Calculations on Cu2PuCl8 (P-1, no. 2) with r2SCAN+rVV10 yield an electron mass within layers of 9.6 m_e, an electron density of states mass of 6.4 m_e, an effective density of conduction states at 300 K of 4.1e+20 per cm³, a distance to the next conduction band of its spin of 0.18 eV, a distance to the conduction bottom of the other spin of 1.10 eV and a hole mass of 4.9 m_e.
Calculations on beta-LaSc3(BO3)4 with DFT-r2SCAN yield a shear modulus of 47.3 GPa, a Young's modulus of 129 GPa, a Poisson ratio of 0.37, a density of 3.80 g/cm³, a hydrostatic bulk modulus of 152 GPa and a universal anisotropy index of 3.0. Measurements on LaSc3(BO3)4 (phase not stated) find a density of 3.8 g/cm³ (single crystal).
Calculations on HfPSe (Immm, no. 71) with DFT-r2SCAN yield a states at the Fermi level of 0.14 per eV per atom.
With r2SCAN+rVV10, we obtain for C14H12Br4Hg2N4 (P-1, no. 2) a nearest neighbours (C–H) of 1.08 Å, a nearest neighbours (N–N) of 1.31 Å, a nearest neighbours (C–N) of 1.33 Å, a nearest neighbours (C–C) of 1.39 Å and a nearest neighbours (Hg–Br) of 2.49 Å.
Calculations on Tl2SeCl2F4 (I4/mmm, no. 139) with DFT-r2SCAN yield a nearest neighbours (Se–F) of 1.93 Å, a nearest neighbours (Se–Cl) of 2.45 Å and a nearest neighbours (Tl–F) of 3.19 Å.
With r2SCAN+U, we obtain for Fr2WF6 (I4/mmm, no. 139) an electron mass (in the ab plane) of 14 m_e.
With r2SCAN+rVV10, we obtain for AgPdCl3 (C2/m, no. 12) a hole mass (along c) of 1.0 m_e, a hole mass (along b) of 3.3 m_e and a hole mass (normal to the bc plane) of 36 m_e.
With r2SCAN+U+rVV10, we obtain for FrV2Br6 (C2/m, no. 12) an energy of formation of -1.3 eV per atom.
With r2SCAN+U shifted to the HSE06 gap, we obtain for Bi17W3O34 (P1, no. 1) a refractive index at long wavelengths of 2.44, an electronic permittivity of 5.97, a refractive index at 589 nm of 2.62, a birefringence at long wavelengths of 0.071, a birefringence at 589 nm of 0.095 and an onset of direct absorption at 1 per μm of 2.73 eV.
With DFT-r2SCAN, we obtain for Co4MnS8 (C2/m) a mean Bader basin volume (Co) of 9.1 Å³, a mean Bader basin volume (Mn) of 9.6 Å³ and a mean Bader basin volume (S) of 19.6 Å³.
Calculations on La5InGe2 (I4/mcm, no. 140) with DFT-r2SCAN yield a states at the Fermi level of 0.82 per eV per atom.
With DFT-r2SCAN, we obtain for Ca3NiIn3Sn2 (P-62m, no. 189) a states at Fermi level with spin-orbit coupling of 0.28 per eV per atom.
Calculations on La3Tl5 (Cmcm) with DFT-r2SCAN yield an electrons per atom (filled shells, Tl 6p) of 1.9 and a band centre from the Fermi level (filled shells, Tl 6p) of -1.84 eV.
With DFT-r2SCAN, we obtain for LaSc4S6 (Cmcm, no. 63) a daylight through a 10 nm film of 83 %, a width of hyperbolic range of 0.36 eV and a mean interband ε2 from 800 to 2500 nm of 11.
Calculations on La11Mn4Ge6 (C2/m, no. 12) with DFT-r2SCAN yield a volume of 28 Å³ per atom.
With DFT-r2SCAN, we obtain for Tb(HCO2)3 (R3m, no. 160) a distance to the next valence band of 0.00 eV.
Calculations on NiRh6Ir2 (P-1, no. 2) with DFT-r2SCAN yield a resistivity times mean free path along worst axis of 9.58 ×10⁻¹⁶ Ω m² and a spin polarisation of current of -15 %.
Calculations on LiInNpBr6 (P-31c, no. 163) with r2SCAN+U yield an electrons per atom (filled shells, Br 4p) of 5.3 and a band centre from the valence band top (filled shells, Br 4p) of -2.31 eV.
With r2SCAN+U, we obtain for Ba2FeUO6 (Fm-3m, no. 225) a mean electron mass of 4.50 electron masses.
Calculations on C12H8IN3 (P-1, no. 2) with r2SCAN+rVV10 yield a bulk modulus of 13 GPa.
With DFT-r2SCAN, we obtain for La8N5 (C2/m, no. 12) a nearest neighbours (La–N) of 2.51 Å.
Calculations on MgRhZn (Amm2) with DFT-r2SCAN yield a shear modulus of 58.5 GPa, a Young's modulus of 151 GPa, a Poisson ratio of 0.29, a density of 7.31 g/cm³, a hydrostatic bulk modulus of 122 GPa and a universal anisotropy index of 0.61.
With DFT-r2SCAN, we obtain for Mn4CoIrSi2 (P-4m2) a log moment slope with log volume of 1.13 and a hydrostatic bulk modulus of 180 GPa.
With DFT-r2SCAN, we obtain for Mn2As3 (R-3c) a net moment of 0.0 μB per atom.